First-principles data

With PET-MAD-S 1.6+D3(BJ) (machine-learned potential), we obtain for W2SSe2Te [P3m1] (P3m1 order with 10% unlike pairs) a formation energy of -0.55 eV atom⁻¹.
With LAK, we obtain for zinc-blende GaAs [F-43m] a hole effective mass (harmonic mean over directions) of 0.127 m₀. Experimentally, it has a hole mass of 0.5 m_e (298 K).
With PBEsol, we obtain for monoclinic ordered PtNiGe0.5Si1.5 [Pm] a cell parameter a of 5.383 Å, a b-axis lattice constant of 3.475 Å, a c lattice constant of 5.849 Å, a calculated density of 10.09 g/cm³, a nearest-neighbor distance averaged over all atoms of 2.327 Å and a β (conventional cell) of 90.34 degrees.
With PBE, we obtain for monoclinic ordered Hf0.5Zr0.5N [C2] (remark: doubtful: it includes the strain energy of another functional's geometry) a formation energy of -1.85 eV atom⁻¹.
With LDA, we obtain for monoclinic As1 B3 O6 [C2] (+3% uniaxial deformation along [001]) a total energy per atom referenced to zero strain of 4.306 meV per atom and a uniaxial stress (tension positive) of 4.861 GPa.
Calculations on rhombohedral perovskite HgTiO3 [R-3c] with AM05 yield a hole effective mass (harmonic mean over directions) of 3.551 m₀.
With revPBE, we obtain for trigonal C3 Ta2 Zr1 [P-3m1] (remark: doubtful: it includes the strain energy of another functional's geometry) a formation energy of -0.78 eV atom⁻¹.
With PBE, we obtain for NaLaW2O8 [I-4] (+3% uniaxial strain along [001], other dimensions held) a hole effective mass (harmonic mean over directions) of 2.660 m₀, a total energy per atom referenced to zero strain of 2.766 meV per atom and a uniaxial stress (tension positive) of 2.642 GPa.
With PBEsol, we obtain for monoclinic As3 Ga2 In4 P3 [Cm] (+1% uniaxial deformation along [001]) a volume per atom of 24.9 Å³/atom.
Calculations on tetragonal Ba1 Mo1 O2 S1 [P4/mmm] with MACE-MPA-0 (machine-learned potential) yield a bulk modulus B_0 of 90 GPa.
Calculations on trigonal B5 Ga1 P6 [P31m] with PET-OMat-S (machine-learned potential) yield a lowest zone-center optical phonon frequency (negative if imaginary) of 150.3 cm⁻¹.
Calculations on tetragonal Au1 Cu1 Sb4 Y2 [P-4m2] with PET-MAD-S 1.6 (machine-learned potential) yield a c11 of 116.7 GPa, a c12 of 57.39 GPa, a c13 of 59.58 GPa, a c33 of 78.09 GPa and a c44 of -0.13 GPa.
With PBEsol, we obtain for cubic Hg3 P2 [Pn-3m] (constrained to the Hg3As2 lattice) a theoretical electronic band gap of 0.00 eV.
Calculations on trigonal Co1 H2 O2 [P-3m1] (-0.5% (0001) biaxial strain) with rev-vdW-DF2 yield a volume per atom of 7.7 Å³/atom.
Calculations on trigonal Hf1 O9 Pb3 Ti1 Zr1 [P3m1] (+2% (0001) biaxial strain) with PET-MAD-S 1.6 (machine-learned potential) yield a total energy per atom referenced to zero strain of 9.807 meV per atom and a mean in-plane stress (negative in compression) of 5.575 GPa.
Calculations on a two-dimensional crystal of ordered Hf0.5Ti0.5Se2 (constrained to the HfZrSe4 lattice) with PBEsol yield an EA of 5.38 eV.
Calculations on trigonal Nb1 Pb2 Sb1 Te6 [P-3m1] with r²SCAN (remark: doubtful: it includes the strain energy of another functional's geometry) yield a formation energy of -0.04 eV atom⁻¹.
Calculations on orthorhombic C1 O4 Si1 [C2221] (-3.6% strain along [001], no Poisson relaxation) with PBE+D3 yield a theoretical electronic band gap of 6.59 eV.
With WC, we obtain for orthorhombic Ga1 Ni2 Sb1 [Pmn21] a DOS within ~0.2 eV of E_F of 0.317 states/eV per atom.
With PET-OMAD-S (machine-learned potential), we obtain for monoclinic Ge1 O6 Si2 [C2] a bulk modulus B_0 of 34 GPa.
With SevenNet-0 (machine-learned potential), we obtain for tetragonal Ag1 Th2 [I4/mcm] a lowest zone-center optical phonon frequency (negative if imaginary) of 43.46 cm⁻¹.
Calculations on hexagonal C2 Si1 Ti1 [P63mc] (-1.5% uniaxial deformation along [1-100]) with PW91 yield a m_e* of 0.39 m₀.
Calculations on orthorhombic Ni1 Pd1 Pt1 Ru1 [Pmmm] with PET-OMat-S (machine-learned potential) yield a lowest zone-center optical phonon frequency (negative if imaginary) of 114.7 cm⁻¹.
Calculations on a two-dimensional crystal of ordered Sn0.5Ge0.5Te2 with PW91 yield a DOS within ~0.2 eV of E_F of 0.643 states/eV per atom.
Calculations on Mo [P63/mmc] with PBEsol (remark: doubtful) yield a mean Fermi velocity ⟨v_F⟩ of 5.138 10⁵ m/s.
With HSE06@PBE, we obtain for tetragonal Al2 As2 Ga1 Sb1 [I-4m2] (at 6 GPa) a theoretical electronic band gap of 1.69 eV.
Calculations on a two-dimensional crystal of ordered W0.5Mo0.5Se2 with LDA yield an ionization potential (IP) of 5.47 eV.
With PBEsol, we obtain for rhombohedral ordered Sc0.5In0.25Al0.25N [R-3m] (R-3m ordering, 40% unlike pairs) a volume per atom of 10.8 Å³/atom.
Calculations on trigonal Al2 Ni1 [P-3m1] (+1.5% (0001) biaxial strain) with PBEsol yield a DOS within ~0.2 eV of E_F of 0.429 states/eV per atom, a total energy per atom referenced to zero strain of 4.514 meV per atom and a mean in-plane stress (negative in compression) of 3.457 GPa.
Calculations on rhombohedral Cr1 K1 S2 [R-3m] (alternating spin-up and spin-down (10-10) planes) with r²SCAN yield a largest local magnetic moment (spin contribution) of 2.986 μ_B and an energy difference ΔE relative to the ferromagnetically initialised solution of 43.96 meV per Cr atom. Experimentally, Cr1 K1 S2 (R-3m) has an ordered moment of 3.04 μB (for Cr, powder neutron diffraction).
With PBEsol, we obtain for Y2ScInN4 [R3m] (-4.5% biaxial strain in the (0001) plane) a volume per atom of 12.2 Å³/atom.
With rev-vdW-DF2, we obtain for orthorhombic Cl2 Cr2 O1 Se1 [Pmm2] a net spin moment of 1.00 Bohr magnetons per atom.